Calculated properties

tetragonal thallium monoselenide was studied in r2SCAN+rVV10 shifted to the HSE06 gap, where its ordinary-ray index of refraction at a wavelength of 589 nm equals 3.79 and its c-axis refractive index at 589 nm equals 4.28.

Within r2SCAN+rVV10 shifted to the HSE06 gap, Ba₅Cu₂S₆ (Pbam) is found to have a real part of the refractive index for E ∥ a at 589 nm of 2.35, a RI at 589 nm (along b) of 2.39 and a c-axis refractive index at 589 nm of 2.43.